Q: What does PW6B95-D3(BJ)//ωB97X-D3(BJ) give for gas-phase ligand exchange between IrF6 and TiCl4 to form IrClF5 and TiCl3F (remark: not checked against measurements; strong spin-orbit coupling is left out)?
A: The reaction enthalpy at 298 K is -61.1 kJ/mol.

Task: estimate the r²SCAN+rVV10 result for Sc-doped rutile TiO2 with 2 Sc replacing Ti and 1 O vacancy per 8 formula units (lowest-energy ordering sampled, (110) thin film, biaxial misfit strain of +2%, Imm2 structure) (remark: not checked against measurements; for one orientation of the dopants).
Answer: share of O in the valence band edge 0.99, share of Ti in the conduction band edge 0.91 and share of O in the conduction band edge 0.07